Computed values

formula & symmetry & case & method & E_vac − E_CBM [eV] \\
\hline
Cs3H2F & I4/mmm & (100) surface, 10.8 Å film & HSE & 0.8 \\
In4P2AsSb & P3m1 & (11-20) slab, 6.4 Å slab & GGA-PBEsol & 4.3 \\